DFT results

compound; space group; system; method; remark; result; experimental value
Ga2AsSb; Pmm2; on the lattice of Al2AsSb; LDA; -; electronic density of states near the Fermi level (within about 0.2 eV) 0.372 states/eV per atom; -
BiSBr; -; 2D sheet, +0.75% in-plane biaxial strain; HSEsol; -; IP 7.27 eV; -
Ga3NPAs; Cm, no. 8; -; PBEsol; -; "a 12.22 angstrom; lattice constant b 3.674 angstrom; cell length c 5.150 angstrom; calculated density 5.210 g/cm3; average nearest-neighbor distance 2.113 angstrom; cell angle beta (conventional cell) 114.9 deg"; -
C2Ge5Si5; P3m1; -; GFN1-xTB (tight binding); without LO-TO splitting; highest-frequency Γ mode without LO–TO splitting 760 1/cm; -
TiO2-II; Pbcn, no. 60; -; LDA; -; "minimum optical phonon frequency ω_min at the Γ point (imaginary modes negative) 159.1 1/cm; one-third of the trace of the high-frequency dielectric tensor 7.586; mean long-wavelength refractive index 2.754"; "TiO2 (anatase, I41/amd): refractive index = 2.55 (powder); TiO2 (rutile, P42/mnm): electronic permittivity = 7.33 (low temperature)"
ordered PbS0.5Se0.5; P4/mmm, no. 123; -; PBEsol; -; atomic volume 27.0 Å^3/atom; -
SrSc2PbO6; P4/mmm; at 9 GPa; PW91; -; atomic volume 13.3 Å^3/atom; -
Nb2ZrHfO8; P2, no. 3; -; MACE-MPA-0 (machine-learned potential); without LO-TO splitting; highest-frequency Γ mode without LO–TO splitting 634 1/cm; -
Hf2ZrBa3O9; P4/mmm, no. 123; (001) plane strained biaxially by +0.5%; PBEsol; doubtful; harmonic average of the effective mass of holes over crystal directions 1.211 m_0; -
Zr2VRu3Si3; Amm2; +1% biaxial strain in the (001) plane; PBEsol; -; "a 3.670 angstrom; lattice constant b 11.22 angstrom; cell length c 6.569 angstrom; calculated density 7.622 g/cm3; average nearest-neighbor distance 2.513 angstrom; shortest V–neighbor distance in the first coordination shell 2.581 angstrom"; -
wurtzite ZnS; P63mc; -; HSE06@PBE; -; calculated band gap 3.21 eV; band gap = 3.91 eV (2H, 2 K, gap at Gamma)
Nb2HfCN2; P-3m1, no. 164; keeping the TiNb2CN2 lattice; r²SCAN; -; electronic density of states near the Fermi level (within about 0.2 eV) 0.325 states/eV per atom; -